Computed values

[HSE06-D3(BJ)//r2SCAN+rVV10] fluorinated monoclinic HfO2(-111), with 18.3 F per nm², reaction Hf* + PMe3(g) → Hf(PMe3)* at a top Hf atom (originally bonded to 6 F; already out on the surface, 6.3 Å from its lattice site), in a rebuilt form of the surface, 1.31 nm² cell (remark: not checked against measurements; a state may be metastable; the surface has many rebuilt forms, and lower ones may exist; the surface is metastable, as it has a lower form): energy change on ligand uptake = -1.77 eV
[r2SCAN meta-GGA] an N dangling bond (backed by three Ga) with added F near the interface of SiO2 on the polar faces of GaN, 1.1 Å into the GaN from interface 2, the N face, (000-1), of GaN against SiO2 (remark: one site in one model; a lower structure may be missing; the passivant doesn't stay bonded at the defect; the defect moves or rebonds away from this site; the same calculation in HSE06 missed its lab check): trap energy E_T − E_V for the 0/-1 transition, with respect to the GaN valence band = 1.29 eV, trap energy E_T − E_V for the -1/-2 transition, with respect to the GaN valence band = 1.73 eV
[DFT-LDA] perovskite SrTiO3 with 4 Sr replaced by Ba in a supercell of 8 formula units, one quasi-random cell, (110) film at -2% biaxial strain, space group Ama2, pseudocubic axes a ≤ b, single domain at 0 K and fixed strain (remark: the same calculation in r2SCAN+rVV10 missed its lab check; for one orientation of the dopants; the cell is polar, so this may be a frozen ferroelectric's response; omits the quantum motion that keeps real SrTiO3 non-polar): smallest eigenvalue of the static dielectric tensor = 107, middle eigenvalue of ε_static = 129, maximum principal static relative permittivity = 136
[CCSD(T)//ωB97X-D3(BJ)] MoCl3 + SiCl4 abstraction channel of the gas-phase MoCl4 + SiCl3 reaction (remark: the same calculation in ωB97M-V missed its lab check on transition metals' reaction enthalpies): molar reaction enthalpy Δ_rH at T = 298 K = -134.4 kJ mol⁻¹